Calculations on Mn2InAl intermetallic (P4/mmm) with r2SCAN meta-GGA (remark: doubtful) yield a bulk modulus K of 77 GPa. With DFT (PBEsol), we obtain for magnesium mercury sulfide (MgHgS2) (Cm) a mean atomic volume of 24 A^3/atom. Calculations on Zr2W2C3 (R-3m) with r²SCAN+rVV10 yield an enthalpy of formation of -0.6 eV/atom. Calculations on beryllium cadmium telluride (BeCd2Te3) (P3m1) with MS0 yield an enthalpy of formation of -0.4 eV/atom. With DFT (PBEsol), we obtain for FrCdICl2 (P4/mmm) an enthalpy of formation of -1.3 eV/atom. With r²SCANh, we obtain for potassium gold selenide (KAuSe) (Cmcm) a computed bandgap of 2.8 eV. With HSE06+D3(BJ), we obtain for TiSTe (P-6m2) (at 3 GPa) a magnetic moment per atom of 0.0 Bohr magnetons per atom. With r2SCAN meta-GGA, we obtain for TeSe2 (Cmmm) a computed bandgap of 0.0 eV.